Computed values

Task: estimate the r²SCAN shifted to the HSE06 gap result for HgMgK2F6 (Fm-3m, No. 225).
Answer: onset of direct absorption at 10 per μm 6.66 eV, direct absorption at 589 nm 0.00 per μm and efficiency of an ideal solar cell 0.5 μm thick by direct absorption 0.0 %

Q: What does r2SCAN meta-GGA give for Zn3V2 (I4/mmm, No. 139)?
A: The colour CIELAB (L*) is 79, the colour CIELAB (a*) is 0.00, the colour CIELAB (b*) is -4 and the colour CIELAB (C*) is 5.

Task: estimate the r²SCAN+rVV10 result for IrKHCl6 (P1, No. 1).
Answer: calculated band gap 0.41 eV

Q: What does r²SCAN+U give for Fe3Cm(BO3)4 (R32, No. 155)?
A: The mean Bader basin volume (Fe) is 7.6 Å³, the mean Bader basin volume (Cm) is 17.0 Å³, the mean Bader basin volume (B) is 1.5 Å³ and the mean Bader basin volume (O) is 13.1 Å³.

Q: What does r2SCAN meta-GGA give for TiAg2TeO6 (R3, No. 146)?
A: The elastic constant (C15) is 0.9 GPa.

Q: What does r2SCAN meta-GGA give for ZnBiLiO4 (Imma, No. 74)?
A: The electron mass (along b) is 0.40 m_e, the electron mass (along c) is 0.42 m_e and the electron mass (along a) is 0.47 m_e.

Q: What does r2SCAN meta-GGA give for KZn2(BO3)Br2 (R32)?
A: The hole mass (in the ab plane) is 1.6 m_e.

Q: What does r2SCAN meta-GGA give for Nd2(SO4)3 (C2/c)?
A: The electrons per atom (filled shells, Nd 5d) is 1.1, the band centre from the valence band top (filled shells, Nd 5d) is -4.11 eV, the electrons per atom (filled shells, S 3p) is 1.2, the band centre from the valence band top (filled shells, S 3p) is -6.13 eV, the electrons per atom (filled shells, O 2p) is 4.8 and the band centre from the valence band top (filled shells, O 2p) is -2.78 eV.

Task: estimate the r²SCAN+rVV10 result for UCd2Tl3Te6 (C2/m, No. 12).
Answer: nearest neighbours (Cd–Te) 3.02 Å, nearest neighbours (U–Te) 3.02 Å and nearest neighbours (Tl–Te) 3.35 Å

Task: estimate the r2SCAN meta-GGA result for Al4Cu8Y (I4/mmm, No. 139).
Answer: states at the Fermi level 0.36 per eV per atom

Q: What does HSE06 hybrid DFT give for Ba2P7Cl (P21/m)?
A: The calculated least direct gap is 2.51 eV and the calculated band gap with spin-orbit coupling is 2.06 eV.

Task: estimate the r2SCAN meta-GGA result for Mo8VTa3 (Immm, No. 71).
Answer: mean Bader charge (Ta) 0.55 e, mean Bader charge (V) 0.75 e and mean Bader charge (Mo) -0.30 e